Computed values

Si migration along the Si⁰–Si²⁺–O path at the Si(001)/SiO2 interface under +7.0% strain (model B, entry 46, Si–Si = 2.34 Å, ∠Si–O–Si = 150°) | HSE06 (CP2K, on relaxed structures) | formation energy with the atom's chemical potential taken in crystalline Si: 3.18 eV | total-energy change for the migration step: 0.0703 eV
interfacial O-Si⁴⁺-O hop of Ge in Si(110)/SiO2 (model D, site 28, θ(Si-O-Si) = 158°, 135°) | PET-MAD (a learned potential) | formation energy with the atom's chemical potential taken in crystalline Si: 4.66 eV | total-energy change for the migration step: -0.674 eV